Compound & Symmetry & System & Theory & Volume [Å³ per atom] \\
\hline
PbGe2Si5 & Pmm2, no. 25 & [001] axis strained uniaxially by -1.2% & GFN1-xTB (tight binding) & 24.7 \\
MoFe3Te4 & P-43m, no. 215 & - & DFT (PBEsol) & 23.4 \\
RbKNaCuF6 & F-43m, no. 216 & - & LAK & 14.0 \\
Cd2Mg4S5Se & P3m1, no. 156 & - & PET-OMat-S (machine-learned potential) & 24.7 \\